First-principles data

Formula  Symmetry  Case  Method  Remark  Surface energy [J/m^2]
Ta4Mo  I4/m  (100) surface, 18.2 Å film  r2SCAN+D3(BJ)  -  3.53
Co$_4$NiPd(11-20) slab  P3m1  5.1 Å thick  PBEsol  -  2.52
CaFSe$_2$Y(100) slab  P4/nmm  4.0 Å thick  r2SCAN+D3(BJ)-ATM  -  0.64
Ir$_2$TaTi(110) slab  P4/mmm  8.2 Å thick  r2SCAN+SOC  doubtful: it includes the strain energy of another functional's geometry  2.69
RhRu$_5$(100) slab  C2/m  9.4 Å thick  HSE06  doubtful: it includes the strain energy of another functional's geometry  3.28
O$_3$VY(100) slab  Pnma  11.2 Å thick  PET-OMat-S (machine-learned potential)  -  1.31
Co$_3$Ni$_3$Pd$_2$(11-20) slab  R3m  6.4 Å thick  N12  doubtful: it includes the strain energy of another functional's geometry  2.06
Mg$_3$Pd$_2$RuSn$_3$(10-10) slab  P-62m  6.6 Å thick  r2SCAN+SOC  doubtful: it includes the strain energy of another functional's geometry  1.09
Cs2GeSeTe  P21/m  (010) surface, 4.4 Å film  PBEsol  -  0.15
CaPd$_2$Sb(001) slab  Pnma  9.1 Å thick  r2SCAN  -  1.02
WGe2  I4/mmm  (101) surface, 12.3 Å film  HSE06  doubtful: it includes the strain energy of another functional's geometry  1.73
Cr$_4$VW$_3$(110) slab  P4/mmm  8.4 Å thick  r2SCAN  -  3.47
Mg3HfAu4  P4/mmm  (110) surface, 11.4 Å film  r2SCAN+SOC  doubtful: it includes the strain energy of another functional's geometry  1.11
Hf2PtAu  P21/m  (001) surface, 12.6 Å film  r2SCAN  -  1.74
PrAl2Si2  P-3m1  (10-11) surface, 12.7 Å film  PET-OMat-S (machine-learned potential)  -  0.76
CoFeNi(110) slab  P4/mmm  6.9 Å thick  MACE-MPA-0 (machine-learned potential)  -  2.48
GeMoSi$_3$W(010) slab  Cmcm  4.0 Å thick  PBEsol  -  2.28
In$_5$NiPd$_4$(110) slab  P4/mmm  6.8 Å thick  r2SCAN  -  0.92
ordered Ba$_{2.5}$Ca$_{0.5}$Mg$_2$(101) slab  P4/mmm  4.2 Å thick  r2SCAN+SOC  doubtful: it includes the strain energy of another functional's geometry  0.52
AuPSr(100) slab  I4$_1$md  8.5 Å thick  PBEsol  -  0.94
ZrTiGe  I4/mmm  (001) surface, 7.4 Å film  optB88-vdW  doubtful: it includes the strain energy of another functional's geometry  1.85
vacancy-ordered double perovskite Rb2PdBr6  Fm-3m  (110) surface, 10.9 Å film  r2SCAN+D3(BJ)-ATM  -  0.20
NiHfAs2  P4/nmm  (100) surface, 3.8 Å film  PET-OMat-S (machine-learned potential)  -  0.87
GdRbTe$_4$(100) slab  P4/nbm  6.8 Å thick  HSEsol  doubtful: it includes the strain energy of another functional's geometry  0.39
CSV$_2$(11-20) slab  R-3m  4.6 Å thick  LDA  doubtful: it includes the strain energy of another functional's geometry  2.47
NbNiSi(100) slab  P4/nmm  3.5 Å thick  PBEsol  -  2.79
CuRu(11-20) slab  P-6m2  6.5 Å thick  MACE-MPA-0 (machine-learned potential)  -  1.96
Al$_3$Mg$_3$RhSi$_2$(10-10) slab  P-62m  17.4 Å thick  r2SCAN  -  1.01
Li$_2$SiZn(0001) slab  P6$_3$/mmc  8.1 Å thick  LDA  doubtful: it includes the strain energy of another functional's geometry  0.48
CoGe$_4$Pt$_2$(110) slab  C2/m  9.5 Å thick  SevenNet-l3i5 (machine-learned potential)  -  0.84
Cu$_4$Pt$_5$(100) slab  I4/mmm  4.0 Å thick  PBEsol  -  2.04
Au$_2$InSb(100) slab  Pmmn  8.8 Å thick  MACE-MPA-0 (machine-learned potential)  -  0.52